First-principles data

Compound & Space group & Theory & Enthalpy of formation [eV atom⁻¹] \\
\hline
Fe3(OH)9·H2O & R3 & r2SCAN+U+rVV10 & -1.23 \\
InMn2Te5Ti & P1 & r2SCAN+rVV10 & -0.60 \\
O6V2Zr & Pnma & r2SCAN+U & -2.91 \\
CuO4Y2 & I4/mmm & DFT (r2SCAN) & -2.95 \\